HSE06 hybrid DFT run on MgZn4S4Se (Imm2), (100) surface, 7.7 Å film finished: electron affinity = 3.21 eV
vdW-DF-C09 run on (110)-oriented tetragonal NaBH4 surface (No. 137), slab thickness = 9.0 Å finished: electron affinity = 0.41 eV